DFT results

PBEsol ΔSCF on r2SCAN+rVV10 geometries predicts that an N atom (bonded to 2 H, and to 2 Mo of the surface) of intact adsorbed NH2 on Mo(110), with half a layer of O in threefold hollows (2×1) (coverage 0.89 per nm²) (remark: not checked against measurements) has a work-function-corrected N 1s binding energy shift vs. N with 3 bonded H neighbours in NH3 vapour (Φ of the adsorbate-free surface added) of -2.20 eV.
B2GP-PLYP-D3(BJ)//ωB97X-D3(BJ) gives the gas-phase dissociation WF5(NHMe) → WF4(NHMe) + F (remark: not checked against measurements) a bond dissociation energy at 0 K of 4.46 eV.
r2SCAN+rVV10 gives the reaction O-Hf(NEtMe)3* → O-HfH(NEtMe)2* + MeN=CHMe (β-hydride elimination; following O-H* + Hf(NEtMe)4 → O-Hf(NEtMe)3* + HNEtMe; the grafted Hf is bonded to one O and one OH of the surface) on α-cristobalite SiO2(101) with 4.9 Q3 silanols (single Si-OH) per nm² (1.63 nm² simulation cell) (remark: not checked against measurements) a ΔE to the non-interacting products (reaction energy) of 2.30 eV, a reaction energy including product desorption, at the best site found of 2.14 eV, a reaction energy ΔE before by-product desorption, products adsorbed of 1.25 eV and a ΔE_des of the gaseous product of 1.05 eV.
r2SCAN-D4//ωB97X-D3(BJ) predicts that the Br⁻ + HfBr⁺ ion-pair channel of gas-phase HfBr2 under electron impact (remark: not checked against measurements) has a thermodynamic threshold (T = 0 K) of 8.20 eV.